Formula, Space group, System, Method, Remark, Result
a single Ru adatom on W(100), -, -, transition-state theory on PBEsol with r2SCAN+rVV10's prefactor, the same calculation in r2SCAN+rVV10 missed its lab check on barriers, jump rate per path along the easiest diffusion direction at 25 °C 5.1e-15 s⁻¹; jump rate per path along the easiest diffusion direction at 100 °C 1.2e-09 s⁻¹; jump rate per path along the easiest diffusion direction at 250 °C 0.0015 s⁻¹; jump rate per path along the easiest diffusion direction at 400 °C 3.7 s⁻¹
a-Al2O3 slab with 7.2 surface OH per nm², -, "reaction MoCl5 → MoCl4* + Cl* at a full inhibitor layer of phenol (bound by phenol + OH* → C6H5O* + H2O; 3.6 per nm²), less one molecule per cell,, supercell area of 1.11 nm²", HSE06-D3(BJ)//r2SCAN+rVV10, not checked against measurements; one patch of a glass that a learned potential made; the slab has a lower form, ΔE_rxn (separated reactants → adsorbed products) -0.65 eV
an adatom of Zr on free-standing monolayer 2H-MoS2, -, -, rev-vdW-DF2, the same atoms are lower as another defect; such values missed their lab check, E(+/0) - E_VBM 0.69 eV; E_CBM - E(+/0) 1.04 eV; position of the +1/0 defect transition level relative to E_vac -5.47 eV; E(0/-) - E_VBM 1.98 eV; E_CBM - E(0/-) -0.25 eV; position of the 0/-1 defect transition level relative to E_vac -4.18 eV
β-SiC, -, "C-site Cu, +3 charge state, Cu relaxes to an interstitial-like position next to the vacated site", PBEsol, "from a small supercell, whose images affect the defect strongly", on-site spring constant k_min of copper in the most compliant direction 8.8 eV/Å²; on-site force constant of Cu along the intermediate principal axis 14.2 eV/Å²; on-site IFC of Cu (stiffest axis) 14.2 eV/Å²
β-Ga2O3, No. 12, "Ga monovacancy, 4-fold O-coordinated Ga site, mean distance 1.84 Å, total magnetic moment 2 μB for q = -1 and 1 μB for q = -2, metastable configuration for q = -2", HISS, one charge is never the lowest (negative U), generalised configuration coordinate offset ΔQ between the -1 and -2 charge states 2.62 amu^½ Å; ΔR_max between charge states -1 and -2 0.21 angstrom
tetragonal (P42/nmc) ZrO2 with In on 6.25% of the cation sites and compensating vacancies on 1.56% of the O sites, -, "stress-free, one quasi-random Zr30In2O63 cell", r2SCAN+rVV10, not checked against measurements, direction-averaged optical permittivity 5.06
hexagonal Laves phase LuOs2, -, "(0001)-oriented single crystal, current direction [11-20], completely diffuse boundary scattering at the surfaces", r2SCAN + a Boltzmann size-effect model, not checked against measurements; its bulk resistivity comes from a calculation that missed its lab check; the mean free path is too short for Boltzmann transport to be reliable, "ρ(295 K) of a square wire, w = h = 5 nm 146 uOhm cm; ρ(295 K) of a square wire, w = h = 10 nm 131 uOhm cm; ρ(295 K) of a square wire, w = h = 20 nm 123 uOhm cm"
a-Si3N4 slab terminated by NH2 (4.3 nm⁻²) and NH (4.3 nm⁻²), -, "reaction [C2H3O2]* + Mo(NMe2)4 → NMe2* + [C2H3O2]Mo(NMe2)3 (Mo(NMe2)4 = tetrakis(dimethylamido)molybdenum) at a full inhibitor layer of acetic acid (bound by AcOH + NH2* → C2H3O2* + NH3; 4.3 per nm²), less one molecule per cell,, 1.16 nm² periodic slab, gas held at 10 Pa", transition-state theory on r2SCAN+rVV10, not checked against measurements; an unconfirmed saddle; its edge-sharing tetrahedra may be unusually reactive; one patch of a glass that a learned potential made; the slab has a lower form; with estimated vibrations, "log10(r_net / s⁻¹) per site at 150 °C, competing reactions neglected -22.7; log10(r_net / s⁻¹) per site at 250 °C, competing reactions neglected -19.3; log10(r_net / s⁻¹) per site at 350 °C, competing reactions neglected -17.0"
aqueous cleavage of the Ti-N bond of Ti(OOH)(OH)2-NHTi(OH)3 (a cluster model of titanium nitride in peroxide) by HF2⁻, -, "extra explicit waters: 3, etchant: 1 M, path: new group binds to the metal first", r2SCAN-D4/SMD//B3LYP-D4, "this method missed its lab check; the metal has fewer neighbors than in many solids, so may react far more easily than its film; the metal may hold too few waters; ωB97M-V's barriers on metals are below measured ones; forms with a further bridge, which can be much lower, were left out", "maximum Gibbs energy rise from the reactants or any minimum to a later transition state at 25 °C 23.2 kJ/mol; log10 k (Eyring, per bond, k in s⁻¹, 25 °C, 1 M etchant) 8.7"
pseudomorphic Ru/Au(110), -, -, r2SCAN+rVV10, this method missed its lab check on wetting, "incremental formation energy per atom of layer 1 vs. unstrained bulk metal (negative values indicate wetting) 1.91 eV; energy per atom to add ML 2, referenced to strain-free bulk metal 0.67 eV; surface energy change Δγ at 1 ML, with the film metal referenced to its bulk 2.57 J m-2; average energy per atom to desorb the whole first monolayer as free atoms 4.76 eV; energy change per atom on swapping the first monolayer with the substrate's outermost layer -0.53 eV"
the gas-phase dissociation SiMe3(NC4H8)⁺ → SiMe3 + NC4H8⁺ (rearranged), -, ligand: pyrrolidino, ωB97M-V//ωB97X-D3(BJ), not checked against measurements, dissociation energy D_0 2.05 eV
Fe + F dissociation channel of the isolated FeF molecule, -, -, ωB97M-V//ωB97X-D3(BJ), not checked against measurements; a ground state's spin is unsure, bond dissociation energy (BDE) at 0 K 4.49 eV
"o-ZrO2:Ce (Pca2₁, 12.5% of cations) with the dopants filling successive neighbouring cation planes stacked along [010]", -, "unclamped Zr28Ce4O64 supercell, homogeneous polarization inversion via centrosymmetric Pbcm, O shifting across the cation planes", HSE06 on r2SCAN+rVV10 geometries, -, calculated E_gap (at the transition state) 3.76 eV
H interstitial near the interface of noncrystalline SiO2 on noncrystalline InGaZnO4 (model 2), -, "d = 5.1 Å from interface 2 into a-InGaZnO4, bonding: 1 O (q = +1), 1 Ga (q = -1), E_F = VBM of a-InGaZnO4, reference: molecular H2", HISS, one site in one model; not checked against measurements, E^f (q = +1) -4.15 eV; E^f (q = -1) 4.66 eV
a-HfO2 slab with 6.7 surface OH per nm², -, "reaction OH* + BuSH → SBu* + H2O (BuSH = butanethiol), 1.19 nm² periodic slab, gas held at 10 Pa", transition-state theory on optB88-vdW//r2SCAN+rVV10, r2SCAN+rVV10 missed its lab check on sticking probabilities; a lower path may exist; one patch of a glass that a learned potential made; with estimated vibrations, log10 of the forward rate constant from the adsorbed state (s⁻¹) at 250 °C 8.2
a-InGaZnO (In:Ga:Zn = 2:1:1), -, "O atom (bonded to 1 In and 2 Zn at 1.87 to 2.06 Å), melt-quench model no. 5, without defects", LAK on r2SCAN geometries, such values missed their lab check; a learned potential made the glass, ¹⁷O QCC (C_Q) 4.68 MHz